Calculated properties

Calculations on the reaction O-H* + Si(nBu)(OH)3 → O-Si(nBu)(OH)2* + H2O (Si(nBu)(OH)3 = butyltrihydroxysilane) on SiOCH model surface of methylated a-SiO2 (2.8 Si-CH3/nm², 1.4 OH/nm²) (in-plane cell area 1.45 nm²) with r2SCAN+rVV10 (remark: one patch of a glass that a learned potential made; the slab may have a lower form) yield a dTS(H–O) of the bond formed in the reaction of 1.01 Å, a dTS(Si–O) of the bond formed in the reaction of 2.14 Å, a dTS(O–H) of the bond cleaved in the reaction of 1.63 Å, a dTS(Si–O) of the bond cleaved in the reaction of 1.85 Å and a lower limit of the transition-state imaginary frequency of 201 1/cm.